1. reaction Ir(C2H4)2(acac)* → Ir(C2H4)2* + acac* on Ir(211) precovered with 1.6 acac per nm², 1.82 nm² cell, acac: acetylacetonate: r2SCAN+rVV10//rev-vdW-DF2 (remark: the same calculation in rev-vdW-DF2 missed its lab check on clean surfaces' barriers; the layer has a lower arrangement that the search missed; the layer rearranges into a higher form than its reference, and a lower one may exist; the search may have missed a lower arrangement of the layer; DFT didn't follow the whole path) activation barrier from the adsorbed reactant 0.12 eV, energy of the transition state relative to the gas-phase reactant -2.62 eV, energy of the transition state less that on the clean surface, both relative to the gas 1.13 eV
2. RuCl₄* dissociation to RuCl₃* + Cl* on the RuAl(110) surface exposing both Al and Ru: rev-vdW-DF2 (remark: this method missed its lab check; it probably has a faster way to split) activation barrier from the adsorbed reactant 0.51 eV, energy of the transition state relative to the gas-phase reactant -5.40 eV
3. CO dissociation (CO* → C* + O*) on Mo(110) with atomic iodine preadsorbed at 6.2 nm⁻², A = 1.12 nm²: rev-vdW-DF2 (remark: this method missed its lab check on clean surfaces' barriers; the barrier may be too high, as the path starts above the reactants' lowest state) activation barrier from the adsorbed reactant 1.21 eV, reverse activation barrier from the separately adsorbed products 2.53 eV, energy of the transition state less that on the clean surface, both relative to the gas 0.60 eV
4. the reaction Al(C2H5)2(acac)* → Al(C2H5)2* + acac* on Al/Cu-terminated θ-CuAl2(101), acac: acetylacetonate: RPBE//rev-vdW-DF2 (remark: the barrier may be far too high, as the path may not begin at the reactant's lowest pose; DFT didn't follow the whole path; the reactant is unbound in this method, so this means little) activation barrier from the adsorbed reactant 0.49 eV